Relaxed structures from a DFT study of Li on Ga's site in Ga3AlP4 (P-43m)

They can include metastable forms and reference structures, such as a clean host or a free molecule. Learned potentials proposed many of the starting structures, and made any amorphous part.

A periodic cell (Al6Ga17LiP24, charge +3, net moment 1 μB), relaxed in DD-RSH-CAM with forces of up to 0.15 eV/Å left:
48
Lattice="-5.4595 -5.4595 5.4595 -5.4595 5.4595 5.4595 -5.4595 0 -10.9189" pbc="T T T"
P -6.781 -1.294 -9.508
Ga -8.238 -0.044 -8.092
P -6.733 1.471 -6.886
P -9.54 -1.368 -6.725
Al -5.382 0.078 -5.462
Ga -8.15 -2.69 -5.381
Al -10.858 0.002 -5.368
Ga -8.126 2.795 -5.421
P -6.761 -1.3 -4.077
Li -12.296 -4.031 -4.046
P -9.63 -4.004 -3.997
P -12.192 -1.435 -3.983
P -9.534 1.416 -4.038
Ga -7.964 0.232 -2.808
Ga -5.391 -2.658 -2.685
Ga -13.579 0.03 -2.664
Ga -2.701 0.053 -2.69
Ga -10.883 2.811 -2.658
P -10.801 -2.61 -2.605
P -6.809 -3.987 -1.338
P -14.939 -1.356 -1.349
P -4.037 -1.315 -1.314
P -12.211 1.382 -1.298
P -6.762 1.427 -1.252
P -9.505 4.144 -1.311
Al -16.299 -0.036 -0.036
Al -5.386 0.022 0.05
Al -10.867 0.098 0.128
Ga -8.146 2.81 0.069
Ga -8.081 -2.704 0.155
P -9.562 -4.008 1.405
P -12.251 -1.288 1.405
P -6.758 -1.293 1.438
P -9.472 1.417 1.427
P -4.045 1.407 1.41
P -6.776 4.155 1.428
Ga -10.902 -2.65 2.791
Ga -5.412 -2.728 2.781
Ga -13.639 0.077 2.811
Ga -8.113 0.07 2.803
Ga -5.439 2.747 2.783
P -9.568 -1.231 4.12
P -6.797 -4.056 4.168
P -6.756 1.384 4.209
Ga -8.255 -2.621 5.413
Al -10.918 0.094 5.53
Ga -8.146 2.777 5.514
P -9.484 1.387 6.878

A periodic cell (Al6Ga17LiP24, charge +2), relaxed in DD-RSH-CAM with forces of up to 0.15 eV/Å left:
48
Lattice="-5.4595 -5.4595 5.4595 -5.4595 5.4595 5.4595 -5.4595 0 -10.9189" pbc="T T T"
P -6.771 -1.309 -9.496
Ga -8.243 -0.061 -8.084
P -6.744 1.446 -6.891
P -9.52 -1.406 -6.711
Ga -8.089 -2.729 -5.368
Al -5.367 0.1 -5.429
Ga -8.093 2.78 -5.37
Al -10.825 -0.004 -5.35
P -9.632 -4.034 -4.017
P -12.21 -1.446 -4.003
P -6.768 -1.282 -4.045
P -9.49 1.369 -3.983
Ga -5.424 -2.692 -2.681
Ga -2.724 0.097 -2.731
P -10.834 -2.65 -2.645
Ga -13.547 0.037 -2.639
Ga -8.067 0.072 -2.602
Ga -10.867 2.78 -2.641
P -6.904 -3.88 -1.272
P -14.915 -1.374 -1.329
P -4.046 -1.303 -1.34
P -9.495 4.154 -1.306
P -12.114 1.306 -1.247
P -6.754 1.422 -1.241
Ga -8.364 -2.287 -0.079
Al -10.597 -0.102 0.019
Al -16.306 -0.049 -0.046
Al -5.396 0.011 0.073
Ga -8.145 2.801 0.087
P -9.511 -3.919 1.335
P -12.198 -1.253 1.385
P -6.778 -1.319 1.425
P -9.483 1.407 1.434
P -4.045 1.406 1.416
P -6.775 4.171 1.429
Ga -10.915 -2.679 2.762
Ga -5.428 -2.726 2.765
Ga -13.597 0.101 2.824
Ga -8.091 0.072 2.796
Ga -5.436 2.756 2.791
P -9.606 -1.207 4.107
P -6.811 -4.053 4.164
P -6.742 1.379 4.228
Ga -8.287 -2.603 5.398
Al -10.963 0.151 5.518
Ga -8.15 2.79 5.505
Li -6.878 -4.048 6.843
P -9.474 1.382 6.882

A periodic cell (Al6Ga17LiP24, charge +1, net moment 3 μB), relaxed in DD-RSH-CAM:
48
Lattice="-5.4595 -5.4595 5.4595 -5.4595 5.4595 5.4595 -5.4595 0 -10.9189" pbc="T T T"
P -6.944 1.241 -6.696
Ga -8.162 -2.699 -5.478
Al -10.899 0.017 -5.463
Al -5.403 -0.014 -5.435
Ga -8.218 2.764 -5.431
P -9.463 -4.174 -4.185
P -6.809 -1.357 -4.093
P -9.564 1.366 -4.081
Li -10.953 -2.809 -2.707
Ga -13.654 0.011 -2.72
Ga -8.174 0.01 -2.74
Ga -2.724 -0.004 -2.732
Ga -10.919 2.743 -2.725
P -4.09 -1.356 -1.361
P -12.274 1.366 -1.369
P -6.81 1.369 -1.366
P -9.543 4.096 -1.363
P -9.516 -1.318 -1.332
Ga -8.18 -2.735 -0.006
Al -10.926 0.012 -0.004
Al -5.459 0.001 -0.01
Al -0.042 0 -0.013
Ga -8.179 2.725 -0.004
P -9.54 -4.086 1.367
P -12.263 -1.361 1.361
P -6.819 -1.346 1.358
P -9.548 1.365 1.357
P -4.107 1.368 1.352
P -6.819 4.1 1.358
Ga -10.902 -2.729 2.734
Ga -5.471 -2.731 2.717
Ga -8.184 0.006 2.728
Ga -2.757 -0.019 2.69
Ga -10.903 2.727 2.738
Ga -5.464 2.734 2.721
Ga -13.623 -0.006 2.758
P -6.828 -4.087 4.09
P -4.113 -1.368 4.098
P -9.554 -1.346 4.095
P -12.262 1.366 4.105
P -6.819 1.367 4.098
Ga -8.19 -2.735 5.454
Al -10.912 0 5.466
Ga -8.19 2.726 5.457
P -6.857 -1.309 6.776
P -9.559 1.369 6.82
P -6.825 4.093 6.82
P -9.563 -1.351 9.56

A periodic cell (Al6Ga17LiP24, net moment 2 μB), relaxed in DD-RSH-CAM:
48
Lattice="-5.4595 -5.4595 5.4595 -5.4595 5.4595 5.4595 -5.4595 0 -10.9189" pbc="T T T"
P -6.808 -1.344 -9.548
Ga -8.149 0.024 -8.152
P -9.534 -1.379 -6.828
P -6.811 1.42 -6.829
P -9.571 4.079 -6.799
Ga -8.189 -2.773 -5.454
Al -10.865 -0.001 -5.48
Al -5.49 0.026 -5.494
Ga -8.186 2.695 -5.466
Al -10.879 -5.432 -5.425
P -9.567 -4.042 -4.089
P -6.804 -1.382 -4.121
P -4.102 1.331 -4.095
P -9.568 1.366 -4.085
Ga -8.154 0.003 -2.786
Li -10.899 -2.685 -2.742
Ga -5.464 -2.731 -2.72
Ga -13.685 0.006 -2.683
Ga -2.725 -0.022 -2.729
Ga -10.92 2.737 -2.725
P -4.09 -1.379 -1.352
P -12.269 1.359 -1.374
P -6.813 1.356 -1.366
P -9.564 4.115 -1.369
P -9.431 -1.256 -1.238
Ga -8.16 -2.791 0.025
Al -10.965 0.005 0.028
Al -5.456 -0.012 -0.002
Ga -8.202 2.733 -0.024
P -12.299 -1.378 1.369
P -6.814 -1.368 1.369
P -4.102 1.333 1.374
P -9.555 1.361 1.361
P -6.822 4.077 1.355
Ga -10.915 -2.737 2.708
Ga -5.46 -2.734 2.75
Ga -13.686 0.026 2.688
Ga -8.189 -0.006 2.728
Ga -5.451 2.724 2.726
P -6.811 -4.124 4.096
P -9.561 -1.37 4.089
P -12.275 1.333 4.087
P -6.822 1.352 4.104
Ga -8.215 -2.791 5.435
Al -10.919 -0.012 5.462
Ga -8.17 2.734 5.483
P -6.946 -1.265 6.708
P -9.564 1.362 6.823

A periodic cell (Al6Ga17LiP24, charge -1, net moment 1 μB), relaxed in DD-RSH-CAM with forces of up to 0.10 eV/Å left:
48
Lattice="-5.4595 -5.4595 5.4595 -5.4595 5.4595 5.4595 -5.4595 0 -10.9189" pbc="T T T"
Ga -8.173 0.004 -8.137
P -6.809 1.354 -6.806
Ga -8.228 -2.79 -5.459
Al -5.514 -0.017 -5.478
Ga -8.198 2.671 -5.497
P -9.565 -4.088 -4.075
P -6.832 -1.407 -4.111
P -12.272 -1.336 -4.097
P -4.115 1.319 -4.107
P -9.599 1.356 -4.12
Li -10.967 -2.745 -2.75
Ga -8.194 -0.001 -2.792
Ga -5.483 -2.748 -2.723
Ga -2.727 -0.008 -2.725
Ga -10.934 2.725 -2.743
P -4.106 -1.377 -1.367
P -6.826 1.348 -1.38
P -12.303 1.36 -1.397
P -9.572 4.1 -1.377
P -9.476 -1.276 -1.276
Ga -8.193 -2.784 -0.001
Al -16.333 0.01 0.017
Al -10.985 0.003 -0.004
Al -5.456 0 -0.004
Ga -8.208 2.725 -0.031
P -12.298 -1.407 1.344
P -6.835 -1.364 1.347
P -4.078 1.345 1.349
P -9.572 1.355 1.344
P -6.834 4.087 1.343
P -1.367 -1.345 1.356
Ga -10.914 -2.739 2.705
Ga -5.483 -2.739 2.741
Ga -13.678 -0.014 2.666
Ga -8.205 -0.004 2.72
Ga -5.448 2.725 2.698
P -6.828 -4.113 4.116
P -9.57 -1.374 4.085
P -4.127 -1.378 4.103
P -12.297 1.321 4.08
P -6.832 1.382 4.061
P -4.102 4.085 4.074
Al -10.926 -0.008 5.449
Al -5.518 -0.011 5.446
Ga -8.159 -2.693 5.483
Ga -8.188 2.726 5.466
P -9.591 1.372 6.814
Ga -8.197 -0.019 8.137

A periodic cell (Al6Ga17LiP24, charge -2), relaxed in DD-RSH-CAM:
48
Lattice="-5.4595 -5.4595 5.4595 -5.4595 5.4595 5.4595 -5.4595 0 -10.9189" pbc="T T T"
P -6.814 -1.345 -9.554
Ga -8.169 0.002 -8.125
P -9.563 -1.377 -6.793
P -6.796 1.352 -6.829
Al -5.515 -0.002 -5.467
Ga -8.166 2.667 -5.49
Ga -8.208 -2.792 -5.429
P -9.58 -4.104 -4.087
P -12.263 -1.356 -4.1
P -6.833 -1.379 -4.076
P -4.093 1.349 -4.119
P -9.562 1.357 -4.093
Li -10.916 -2.719 -2.73
Ga -5.479 -2.727 -2.703
Ga -8.214 -0.019 -2.689
Ga -2.729 0.009 -2.73
Ga -10.917 2.722 -2.729
P -6.848 -4.107 -1.354
P -9.57 -1.355 -1.36
P -12.271 1.356 -1.367
P -6.8 1.376 -1.371
P -9.559 4.114 -1.365
P -4.096 -1.355 -1.346
Ga -8.216 -2.678 -0.022
Al -16.319 -0.001 0.008
Al -10.88 -0.01 -0.017
Al -5.457 0.015 0.014
Ga -8.198 2.732 -0.015
P -12.271 -1.378 1.334
P -6.82 4.104 1.348
P -6.811 -1.362 1.378
P -9.567 1.386 1.379
P -4.065 1.353 1.355
Ga -10.909 -2.725 2.7
Ga -13.665 0.003 2.665
Ga -8.187 0.016 2.73
Ga -5.436 2.733 2.703
Ga -5.464 -2.726 2.761
P -6.822 -4.111 4.118
P -9.563 -1.36 4.083
P -6.807 1.387 4.081
P -4.082 4.081 4.077
Al -10.918 0.015 5.448
Ga -8.158 -2.678 5.479
Al -5.495 -0.01 5.477
Ga -8.177 2.733 5.475
P -9.573 1.376 6.831
Ga -8.159 -0.02 8.148

A periodic cell (Al6Ga17LiP24, charge -1, net moment 1 μB), relaxed in DD-RSH-CAM:
48
Lattice="-5.4595 -5.4595 5.4595 -5.4595 5.4595 5.4595 -5.4595 0 -10.9189" pbc="T T T"
P -6.842 -1.363 -9.53
Ga -8.19 0.02 -8.133
P -6.804 1.346 -6.828
Ga -8.159 -2.684 -5.479
Al -5.504 0.02 -5.457
Ga -8.169 2.673 -5.482
P -9.433 -4.219 -4.225
P -6.813 -1.355 -4.065
P -9.56 1.359 -4.089
Li -10.937 -2.737 -2.725
Ga -5.463 -2.734 -2.718
Ga -8.209 -0.006 -2.686
Ga -2.748 0.01 -2.732
Ga -10.914 2.722 -2.73
P -14.997 -1.352 -1.351
P -9.544 -1.384 -1.376
P -4.106 -1.356 -1.351
P -12.275 1.35 -1.362
P -6.809 1.379 -1.36
P -6.82 -4.089 -1.337
P -9.576 4.1 -1.341
Ga -8.203 -2.682 -0.001
Al -10.875 -0.026 -0.032
Al -5.459 0.019 0.015
Al -0.057 -0.023 -0.018
Ga -8.193 2.731 0.003
P -12.28 -1.362 1.335
P -9.563 -4.087 1.354
P -6.807 -1.355 1.381
P -9.566 1.365 1.367
P -4.095 1.372 1.375
P -6.826 4.11 1.364
Ga -10.921 -2.716 2.721
Ga -5.46 -2.736 2.743
Ga -8.186 0.013 2.735
Ga -5.456 2.75 2.731
Ga -13.627 -0.027 2.769
P -6.85 -4.085 4.099
P -4.127 -1.357 4.106
P -9.57 -1.348 4.088
P -6.814 1.384 4.093
Ga -8.192 -2.682 5.478
Al -10.917 0.008 5.467
Al -5.497 0.001 5.483
Ga -8.191 2.732 5.467
P -6.8 -1.379 6.798
P -9.556 1.362 6.833
Ga -8.151 -0.034 8.15
